Simulation summary

We ran a collision-limit estimate on ωB97M(2)//PBE0-D3(BJ) with Lindemann falloff on the gas-phase reaction Al(N(CH3)2)2(iPr-amd) → Al(N(CH3)2)2 + iPr-amd (iPr-amd: N,N'-diisopropylacetamidinate) (remark: not checked against measurements) and found that its log₁₀ kub (s⁻¹), upper bound at T = 300 °C and p(N₂) = 100 Pa is -24.6.
We ran a collision-limit estimate on ωB97M(2)//PBE0-D3(BJ) with Lindemann falloff on the gas-phase reaction AlH2(hfac) → AlH(hfac) + H (hfac: hexafluoroacetylacetonate) (remark: not checked against measurements) and found that its log₁₀ kub (s⁻¹), upper bound at T = 300 °C and p(N₂) = 100 Pa is -8.7.
We ran a collision-limit estimate on ωB97M(2)//PBE0-D3(BJ) with Lindemann falloff on the gas-phase reaction AlH(CH3)2 → Al(CH3)2 + H (remark: not checked against measurements) and found that its log₁₀ kub (s⁻¹), upper bound at T = 300 °C and p(N₂) = 100 Pa is -16.4.
We ran a collision-limit estimate on ωB97M-V//PBE0-D3(BJ) with Lindemann falloff on the gas-phase reaction AlH2(EtCp) → AlH(EtCp) + H (remark: not checked against measurements) and found that its log₁₀ kub (s⁻¹), upper bound at T = 300 °C and p(N₂) = 100 Pa is -14.5.
We ran a collision-limit estimate on ωB97M(2)//PBE0-D3(BJ) with Lindemann falloff on the gas-phase reaction WOI → WO + I (remark: not checked against measurements; spin-orbit coupling is treated only roughly; a ground state's spin is unsure) and found that its log₁₀ kub (s⁻¹), upper bound at T = 300 °C and p(N₂) = 100 Pa is -18.2.
When the gas-phase reaction Ir(acac)(CO)2 → Ir(acac)(CO) + CO (acac: acetylacetonate) is calculated with a collision-limit estimate on ωB97M-V//PBE0-D3(BJ) with Lindemann falloff (remark: not checked against measurements), the log₁₀ kub (s⁻¹), upper bound at T = 300 °C and p(N₂) = 100 Pa is -6.4.
We ran transition-state theory on CCSD(T)//PBE0-D3(BJ) with Lindemann falloff on the gas-phase reaction Al(N(CH3)2)2(EtCp) → Al(cyclo[C(CH2CH2)CHCHCHCH])(N(CH3)2) + HN(CH3)2 (remark: the same calculation in ωB97M-V missed its lab check on main-group rates; a bond opens before this saddle, over an unknown barrier) and found that its log₁₀ kub (s⁻¹), upper bound at T = 300 °C and p(N₂) = 100 Pa is -2.0.
We ran a collision-limit estimate on ωB97M(2)//PBE0-D3(BJ) with Lindemann falloff on the gas-phase reaction CH2F2 → CH2F + F (remark: not checked against measurements) and found that its log₁₀ kub (s⁻¹), upper bound at T = 300 °C and p(N₂) = 100 Pa is -30.8.
We ran a collision-limit estimate on ωB97M-V//PBE0-D3(BJ) with Lindemann falloff on the gas-phase reaction cyclo[C(CH3)(SiCl3)CHCHCHCH] → MeCp + SiCl3 (remark: not checked against measurements) and found that its log₁₀ kub (s⁻¹), upper bound at T = 300 °C and p(N₂) = 100 Pa is -7.0.
We ran a collision-limit estimate on ωB97M-V//PBE0-D3(BJ) with Lindemann falloff on the gas-phase reaction Rh(C2H4)2Cp → Rh(C2H4)Cp + C2H4 (remark: not checked against measurements) and found that its log₁₀ kub (s⁻¹), upper bound at T = 300 °C and p(N₂) = 100 Pa is 3.8.
We ran a collision-limit estimate on r²SCAN-D4//PBE0-D3(BJ) with Lindemann falloff on the gas-phase reaction Al(N(CH3)2)(CH3)2 → Al(CH3)2 + N(CH3)2 (remark: not checked against measurements) and found that its log₁₀ kub (s⁻¹), upper bound at T = 300 °C and p(N₂) = 100 Pa is -14.0.
When the gas-phase reaction Al(CH3CH(CH2)CH3)2(MeCp) → Al(CH3CH(CH2)CH3)(MeCp) + CH3CH(CH2)CH3 is calculated with a collision-limit estimate on ωB97M(2)//PBE0-D3(BJ) with Lindemann falloff (remark: not checked against measurements), the log₁₀ kub (s⁻¹), upper bound at T = 300 °C and p(N₂) = 100 Pa is -7.9.
When the gas-phase reaction CH2CCHCCH → CHCCHCCH + H is calculated with a collision-limit estimate on CCSD(T)//PBE0-D3(BJ) with Lindemann falloff (remark: not checked against measurements), the log₁₀ kub (s⁻¹), upper bound at T = 300 °C and p(N₂) = 100 Pa is -15.9.
When the gas-phase reaction SiCl3CH3 → CH3 + SiCl3 is calculated with a collision-limit estimate on CCSD(T)//PBE0-D3(BJ) with Lindemann falloff (remark: not checked against measurements), the log₁₀ kub (s⁻¹), upper bound at T = 300 °C and p(N₂) = 100 Pa is -17.2.
We ran transition-state theory on PBE0-D3(BJ) with Lindemann falloff on the gas-phase reaction Al(MeCp)Cl2 → AlHCl2 + cyclo[C(CH2)CHCHCHCH] (remark: the same calculation in ωB97M-V missed its lab check on main-group rates; the saddle lies below the separated products; a bond opens before this saddle, over an unknown barrier) and found that its log₁₀ kub (s⁻¹), upper bound at T = 300 °C and p(N₂) = 100 Pa is -6.3.
We ran transition-state theory on ωB97M-V//PBE0-D3(BJ) with Lindemann falloff on the gas-phase reaction AlH2(iPr-amd) → AlH2(CH3) + CH3CH(CH3)NC(CH3)NCHCH3 (iPr-amd: N,N'-diisopropylacetamidinate) (remark: this method missed its lab check on main-group rates; the saddle lies below the separated products; a bond opens before this saddle, over an unknown barrier) and found that its log₁₀ kub (s⁻¹), upper bound at T = 300 °C and p(N₂) = 100 Pa is -8.0.
We ran a collision-limit estimate on PBE0-D3(BJ) with Lindemann falloff on the gas-phase reaction Al(C2H5)Cl2 → Al(C2H5)Cl + Cl (remark: not checked against measurements) and found that its log₁₀ kub (s⁻¹), upper bound at T = 300 °C and p(N₂) = 100 Pa is -26.8.
When the gas-phase reaction MoF3 → MoF2 + F is calculated with a collision-limit estimate on PBE0-D3(BJ) with Lindemann falloff (remark: not checked against measurements), the log₁₀ kub (s⁻¹), upper bound at T = 300 °C and p(N₂) = 100 Pa is -33.0.
We ran a collision-limit estimate on ωB97M-V//PBE0-D3(BJ) with Lindemann falloff on the gas-phase reaction WOI4 → WI4 + O (remark: not checked against measurements; unsure, as CCSD(T) disagrees) and found that its log₁₀ kub (s⁻¹), upper bound at T = 300 °C and p(N₂) = 100 Pa is -29.9.
When the gas-phase reaction CH3C(CH3)NC(CH3)O → CH3C(CH3)NCO + CH3 is calculated with a collision-limit estimate on CCSD(T)//PBE0-D3(BJ) with Lindemann falloff (remark: not checked against measurements), the log₁₀ kub (s⁻¹), upper bound at T = 300 °C and p(N₂) = 100 Pa is -9.4.
We ran a collision-limit estimate on PBE0-D3(BJ) with Lindemann falloff on the gas-phase reaction Ir(CH2CHCHCH2)Cp → Ir(CH2CHCHCH)Cp + H (remark: not checked against measurements) and found that its log₁₀ kub (s⁻¹), upper bound at T = 300 °C and p(N₂) = 100 Pa is -19.2.
We ran a collision-limit estimate on ωB97M(2)//PBE0-D3(BJ) with Lindemann falloff on the gas-phase reaction TaCp(CO)4 → TaCp(CO)3 + CO (remark: not checked against measurements; a ground state's spin is unsure; the products need a change of spin) and found that its log₁₀ kub (s⁻¹), upper bound at T = 300 °C and p(N₂) = 100 Pa is -0.6.
We ran a collision-limit estimate on PBE0-D3(BJ) with Lindemann falloff on the gas-phase reaction AlBr2I → AlBrI + Br (remark: not checked against measurements) and found that its log₁₀ kub (s⁻¹), upper bound at T = 300 °C and p(N₂) = 100 Pa is -21.9.
When the gas-phase reaction Al(CH2CHCH2)Cl2 → AlHCl2 + CH2CCH2 is calculated with transition-state theory on PBE0-D3(BJ) with Lindemann falloff (remark: the same calculation in ωB97M-V missed its lab check on main-group rates; a bond opens before this saddle, over an unknown barrier), the log₁₀ kub (s⁻¹), upper bound at T = 300 °C and p(N₂) = 100 Pa is -4.4.